{"compound": "Mn₃SiSe₅", "space_group": "I4̄m2", "method": "r2SCAN+rVV10", "V/N [A^3/atom]": 21.4}
{"compound": "vanadium chromium silicide (V₂Cr₃Si)", "space_group": "P3̄m1", "method": "r2SCAN meta-GGA", "V/N [A^3/atom]": 12.6}